Calculated properties

With G0W0 from HSE06 with spin-orbit coupling, we obtain for pyrite-type palladium diarsenide a signed inversion gap at the G0W0 level (negative when bands are inverted) of 0.77 eV and a class margin from G₀W₀ quasiparticle energies of 0.77 eV.
With G0W0 from HSE06 with spin-orbit coupling, we obtain for In2GeTe in I-42d a signed inversion gap at the G0W0 level (negative when bands are inverted) of 0.49 eV and a class margin from G₀W₀ quasiparticle energies of 0.49 eV.
Calculations on Tl3TaSe4 (thallium tantalum selenide) in I-43m with G0W0 from HSE06 with spin-orbit coupling yield a signed inversion gap at the G0W0 level (negative when bands are inverted) of 2.89 eV and a class margin from G₀W₀ quasiparticle energies of 2.89 eV.
Calculations on ScSbTe in Pnma with G0W0 from HSE06 with spin-orbit coupling yield a signed inversion gap at the G0W0 level (negative when bands are inverted) of 0.74 eV and a class margin from G₀W₀ quasiparticle energies of 0.74 eV.
Calculations on alpha-BaZn2As2 in Pnma with G0W0 from HSE06 with spin-orbit coupling yield a signed inversion gap at the G0W0 level (negative when bands are inverted) of 1.52 eV and a class margin from G₀W₀ quasiparticle energies of 1.52 eV.
Calculations on In2SnS in I-42d with G0W0 from HSE06 with spin-orbit coupling yield a signed inversion gap at the G0W0 level (negative when bands are inverted) of 0.29 eV and a class margin from G₀W₀ quasiparticle energies of 0.29 eV.
With G0W0 from HSE06 with spin-orbit coupling, we obtain for Hf2Bi in C2/m a signed inversion gap at the G0W0 level (negative when bands are inverted) of -0.88 eV and a class margin from G₀W₀ quasiparticle energies of 0.03 eV.
Calculations on CaZnSbH in P4/nmm with G0W0 from HSE06 with spin-orbit coupling yield a signed inversion gap at the G0W0 level (negative when bands are inverted) of 0.77 eV and a class margin from G₀W₀ quasiparticle energies of 0.77 eV.
With G0W0 from HSE06 with spin-orbit coupling, we obtain for tetragonal beta-bismuth oxide a signed inversion gap at the G0W0 level (negative when bands are inverted) of 2.90 eV and a class margin from G₀W₀ quasiparticle energies of 2.90 eV.
Calculations on LaBiOS2 in P21/m with G0W0 from HSE06 with spin-orbit coupling yield a signed inversion gap at the G0W0 level (negative when bands are inverted) of 0.98 eV and a class margin from G₀W₀ quasiparticle energies of 0.98 eV.
Calculations on HgBeTe2 in I-42d with G0W0 from HSE06 with spin-orbit coupling yield a signed inversion gap at the G0W0 level (negative when bands are inverted) of 1.92 eV and a class margin from G₀W₀ quasiparticle energies of 1.92 eV.
With G0W0 from HSE06 with spin-orbit coupling, we obtain for SnTe in Pnma a signed inversion gap at the G0W0 level (negative when bands are inverted) of 1.08 eV and a class margin from G₀W₀ quasiparticle energies of 1.08 eV.
With G0W0 from HSE06 with spin-orbit coupling, we obtain for Tl2HgSnSe4 in I-42m a signed inversion gap at the G0W0 level (negative when bands are inverted) of 2.44 eV and a class margin from G₀W₀ quasiparticle energies of 2.44 eV.
Calculations on Bi2In2Te5 in P-3m1 with G0W0 from HSE06 with spin-orbit coupling yield a signed inversion gap at the G0W0 level (negative when bands are inverted) of 0.51 eV and a class margin from G₀W₀ quasiparticle energies of 0.51 eV.
Calculations on AgBiTe2 in R-3m with G0W0 from HSE06 with spin-orbit coupling yield a signed inversion gap at the G0W0 level (negative when bands are inverted) of 0.47 eV and a class margin from G₀W₀ quasiparticle energies of 0.47 eV.
Calculations on CaSn4Te5 in I4/mmm with G0W0 from HSE06 with spin-orbit coupling yield a signed inversion gap at the G0W0 level (negative when bands are inverted) of 0.74 eV and a class margin from G₀W₀ quasiparticle energies of 0.74 eV.
Calculations on KMgSb in P4/nmm with G0W0 from HSE06 with spin-orbit coupling yield a signed inversion gap at the G0W0 level (negative when bands are inverted) of 2.31 eV and a class margin from G₀W₀ quasiparticle energies of 2.31 eV.
With G0W0 from HSE06 with spin-orbit coupling, we obtain for HgInAsSe in R3m a signed inversion gap at the G0W0 level (negative when bands are inverted) of 0.19 eV.
With G0W0 from HSE06 with spin-orbit coupling, we obtain for ordered BeTe0.5S0.5 in I-42d a signed inversion gap at the G0W0 level (negative when bands are inverted) of 3.59 eV and a class margin from G₀W₀ quasiparticle energies of 3.59 eV.